{"formula": "NbFe6Ge6", "sg": "P6/mmm", "xc": "r²SCAN", "K0 [GPa]": 148}
{"formula": "Ba2Zr2O5", "sg": "Imma", "xc": "r²SCAN", "mean atomic volume [Å3/atom]": 16.6}
{"formula": "Y6Au2Al", "sg": "Immm", "xc": "r²SCAN", "N_4d(EF) of Y in states/(eV·Y atom)": 1.06, "N_5d(EF) of Au in states/(eV·Au atom)": 0.099, "N_3p(EF) of Al in states/(eV·Al atom)": 0.40}
{"formula": "CsTlMn2Cl6", "sg": "C2/c", "xc": "r2SCAN+U+rVV10", "formation energy [eV atom⁻¹]": -1.62}
{"formula": "La6Ru2Au", "sg": "C2/m", "xc": "r²SCAN", "optical reflectivity R at 450 nm [%]": 55, "optical reflectivity R at 550 nm [%]": 57, "optical reflectivity R at 633 nm [%]": 56, "optical reflectivity R at 650 nm [%]": 57}
{"formula": "Rb2CuHgF6", "sg": "I4/mmm", "xc": "r2SCAN+U", "formation energy [eV atom⁻¹]": -2.30}
{"formula": "GdNiSb2", "sg": "P4/nmm", "xc": "r²SCAN", "mean atomic volume [Å3/atom]": 22.6}
{"formula": "Pb3Cu3(PO4)4", "sg": "C2/c", "xc": "r²SCAN", "b-axis hole effective mass [m0]": 2.2}
{"formula": "Cr2IrTe6", "sg": "C2/m", "xc": "r2SCAN+rVV10", "Vzz(Cr) [×10²¹ V/m²]": 0.69, "quadrupole asymmetry parameter for chromium": 0.38, "magnitude of CQ(Cr) [MHz]": 2.49, "highest pure quadrupole resonance frequency of chromium [MHz]": 1.27}
{"formula": "Ge13Sb13Te32", "sg": "P1", "xc": "r2SCAN+rVV10", "Fermi-level DOS including spin-orbit effects [per eV per atom]": 0.16}
{"formula": "MnNi4Ga3", "sg": "R-3m", "xc": "r²SCAN", "N_3d(EF) of Mn in states/(eV·Mn atom)": 0.32, "N_3d(EF) of Ni in states/(eV·Ni atom)": 0.51, "N_4s(EF) of Ga in states/(eV·Ga atom)": 0.048, "N_4p(EF) of Ga in states/(eV·Ga atom)": 0.24}
{"formula": "filled skutterudite PrRu4Sb12", "xc": "r²SCAN", "D(EF) [per eV per atom]": 0.49}
{"formula": "RbBe2MnCl8", "sg": "P-1", "xc": "r2SCAN+U+rVV10", "shortest Be–Cl distance [Å]": 1.95, "shortest Mn–Cl distance [Å]": 2.34, "shortest Rb–Cl distance [Å]": 3.39}
{"formula": "Ag2ZnAuF6", "sg": "P-1", "xc": "r2SCAN shifted to the HSE06 gap", "calculated onset–gap separation (E_onset − E_gap) [eV]": 0.22, "optical absorption edge at 10 μm⁻¹ (direct transitions only) [eV]": 2.51, "optical absorption coefficient for vertical transitions at a wavelength of 589 nm [per μm]": 0.00, "theoretical maximum power conversion efficiency of a 0.5 μm thick solar cell from direct absorption [%]": 12.5}
{"formula": "Tm2Cu2In", "sg": "P4/mbm", "xc": "r²SCAN", "shear modulus G [GPa]": 39.3, "Young's modulus of elasticity [GPa]": 102, "Poisson's ratio ν": 0.30, "theoretical density [g/cc]": 9.62, "K [GPa]": 83.2, "elastic anisotropy index Aᵁ": 0.33}
{"formula": "KAsSeO6", "sg": "P312", "xc": "r²SCAN", "mean atomic volume [Å3/atom]": 13.6}